| formula | symmetry | system | theory | result |
|---|---|---|---|---|
| Mo₀.₅Nb₁.₅O₅ | C2/c | random alloy | r²SCAN | ΔHf -2.7 eV atom⁻¹ |
| In2Se5 | I4/m | (100) surface, ending in 2 Se over In2Se, from the bulk band edges | HSE | electron affinity 4.6 eV |